First-principles data

When CaSiF6 (calcium fluorosilicate) (R-3) is calculated with r2SCAN meta-GGA, the formation energy is -3.77 eV/atom. In the lab, CaSiF6 (tetragonal) shows a formation enthalpy of -2824 kJ/mol (298.15 K).

We ran r2SCAN meta-GGA on Ni3BeSi4 (R3m) and found that its formation energy is -0.40 eV/atom.

When CeVB4 (P6/mmm) is calculated with r2SCAN meta-GGA, the formation energy is -0.69 eV/atom.

When ordered Nd2GeSe0.5S0.5 (I-4m2) is calculated with r2SCAN+rVV10, the formation energy is -1.70 eV/atom.

We ran DFT (PBE) on CaY3H6 (R-3m) (non-spin-polarized) and found that its formation energy is -0.61 eV/atom.

We ran r2SCAN+rVV10 on rorisite (calcium chloride fluoride) (P4/nmm) and found that its formation energy is -3.60 eV/atom.

We ran r2SCAN+rVV10 on CsSnIBr2 (P4/mbm) and found that its formation energy is -1.25 eV/atom.

When CsScI3 (P6_3/mmc) is calculated with r2SCAN meta-GGA, the formation energy is -1.53 eV/atom.

When VP2O7 (P2_1) is calculated with r2SCAN+U, the formation energy is -2.44 eV/atom.

When NaP2N3H2 (P31m) is calculated with HSE06 hybrid DFT, the formation energy is -0.46 eV/atom.

When OsO2 (osmium dioxide) (Pbcn) is calculated with r2SCAN meta-GGA, the formation energy is -1.01 eV/atom. In the lab, OsO2 (P42/mnm) shows a formation enthalpy of -70.4 kcal/mol (298 K).

When AgLuTe2 (P3m1) is calculated with HSE06 hybrid DFT, the formation energy is -1.03 eV/atom.

When La2MgZn2 (Cmmm) is calculated with r2SCAN meta-GGA, the formation energy is -0.27 eV/atom.

When HBO2 (metaboric acid) (Cc) is calculated with r2SCAN+rVV10, the formation energy is -1.99 eV/atom. When HBO2 (phase not stated) is measured, the formation enthalpy is -794.25 kJ/mol (298.15 K).

We ran r2SCAN meta-GGA on Mn2TaVO6 (R3) and found that its formation energy is -2.52 eV/atom.

When LiInSe2 (lithium indium selenide) (P-42c) is calculated with r2SCAN meta-GGA, the formation energy is -1.05 eV/atom.

When Na3RhTe6 (R-3c) is calculated with r2SCAN+rVV10, the formation energy is -0.55 eV/atom.

We ran r2SCAN+rVV10 on NaOH·3H2O (Cm) and found that its formation energy is -1.17 eV/atom.

We ran r2SCAN meta-GGA on Sc2VReC4 (P-6m2) and found that its formation energy is -0.46 eV/atom.

When MnFeScO4 (P-4m2) is calculated with r2SCAN meta-GGA, the formation energy is -2.52 eV/atom.

We ran r2SCAN meta-GGA on Li2CoS2 (Cm) and found that its formation energy is -1.01 eV/atom.

We ran r2SCAN meta-GGA on Gd3Ir2In3Bi (P-6) and found that its formation energy is -0.79 eV/atom.

We ran r2SCAN meta-GGA on NaLi(BF4)2 (I-4) and found that its formation energy is -3.13 eV/atom.

When BaYMn2O5 (P4/mmm) is calculated with DFT (PBE), the formation energy is -2.42 eV/atom.